Calculated properties

When a Sr_Y center (site 2 of 2) in YPS (Pnma) (1 in 16) is calculated with r²SCAN+D3(BJ) (remark: doubtful), the total magnetization of the cell is 0.001 μB and the largest on-site spin moment is 0.000 μB.

When Nb2WTiO8 (Cmmm) is calculated with r²SCAN, the unit cell dimension a is 6.773 angstrom, the lattice constant b is 6.877 angstrom, the unit-cell edge length c is 5.835 angstrom, the calculated density is 6.665 g/cm3, the average nearest-neighbor distance is 1.951 angstrom and the shortest interatomic distance d_min is 1.903 angstrom.